* strontium nickel copper phosphide (Sr2NiCuP2) (space group P-6m2, #187): HSE06 lowest optical phonon frequency at Γ (imaginary shown as negative) 93.79 1/cm
* KH2PO3Te (space group Cm, #8): PBE0@PBE calculated energy gap 4.85 eV
* TiSn4C5 (space group P3m1): PBEsol hole effective mass (harmonic mean over directions) 0.453 m_0, median energy of optical transitions 4.329 eV
* TiCuAu (space group P6/mmm): PBEsol density of states within about 0.4 eV of the Fermi energy 0.731 states/eV per atom
* molybdenum arsenide (Mo2As3) (space group C2/m, #12): vdW-DF-cx density of states within about 0.2 eV of the Fermi energy 0.417 states/eV per atom
* Be5STe4 (space group Imm2, #44): evGW@r2SCAN calculated direct band gap 2.770 eV
* intermetallic FePtPdMn (space group I-4m2, #119): r²SCAN total magnetic moment per atom 0.14 μB per atom
* Li2SiTe3 (space group Imm2, #44): HSE06 mass per unit volume 4.017 g cm⁻³, average nearest-neighbor distance ⟨d_NN⟩ 2.565 Å, lattice constant a 4.171 Å, b 13.03 Å, unit cell dimension c 6.459 Å, avg. NN distance at the Si site (4 neighbors) 2.546 Å
* magnesium zinc molybdenum nitride (MgZnMo2N4) (space group P-3m1, #164): r²SCAN hole effective mass (harmonic mean over directions) 0.653 m_0
* strontium oxide (SrO2) (space group Pnma, #62), (010) biaxial strain, ε = +1.5%: DD-r2SCANH calculated energy gap 6.33 eV
* hafnium iron boride (HfFe2B2) (space group I4/mmm, #139): PBEsol atomic volume 10.1 Å3/atom
* strontium vanadium nitride (Sr3VN3) (space group Cmcm, #63): SevenNet-0+D3(BJ) (machine-learned potential) lowest optical phonon frequency at Γ (imaginary shown as negative) 29.29 1/cm